Calculated properties

[HSE] wurtzite aluminum nitride, vacancy–hydrogen complex (V(N)–H(i)), charge -1, spin 1/2, about C1 symmetry, nucleus: N with 4 Al at 1.87 to 1.90 Å, 1.9 Å from the atom with the most spin: net p-electron spin within the atom's projector augmented-wave sphere = 0.031 electrons
[HSE] corundum (aluminum oxide), chlorine–hydrogen complex (Cl(O)–H(i)), charge +1, spin 1/2, about C1 symmetry, nucleus: O with 4 Al at 1.86 to 2.00 Å and 1 H at 2.04 Å, 2.04 Å from the atom with the most spin, mean of 2 alike (remark: this charge is never the stable one): net p-electron spin within the atom's projector augmented-wave sphere = 0.046 electrons